[optB88-vdW] TiPt2SSe5 (P3m1), neutral selenium vacancy defect (site 2 of 5), 36-atom cell, from the pure elements (remark: doubtful: it includes the strain energy of another functional's geometry): ΔEf = 1.67 eV
[rev-vdW-DF2] Ti3TaC3 (Cmcm) (remark: doubtful: it includes the strain energy of another functional's geometry): enthalpy of formation = -0.82 eV atom⁻¹
[r²SCAN] PtNi3 (I4/mmm): unit cell dimension a = 3.626 Å, length of lattice vector c = 14.45 Å, calculated density = 12.98 g/cm^3, average nearest-neighbor distance = 2.557 Å, minimum atomic pair distance r_min = 2.557 Å
[r²SCAN] Rh2NiIn3 (P-3m1), (10-10)-oriented surface, 11.6 Å film: electronic DOS in a window of about ±0.2 eV centered on the Fermi energy = 0.527 states/eV per atom
[r²SCAN] PtPd2Cu (Cmcm): electronic DOS in a window of about ±0.2 eV centered on the Fermi energy = 1.445 states/eV per atom
[HSE06] ZrPS (C2/m), substitutional bromine on the sulfur site, 1 in 10 (remark: doubtful: it includes the strain energy of another functional's geometry): substitutional energy = 0.30 eV
[r²SCAN-L] ordered PtS0.75Se1.25 (Pm), ultrathin sheet, 1 layer: calculated Eg^dir = 1.613 eV
[mBEEF] La4Co2PdAuC2 (I4/mmm) (remark: doubtful: the cell and its end members may not have kept one structure): La2CoPdC–La2CoAuC mixing energy (P4/mmm endmembers as reference) = -0.202 meV per atom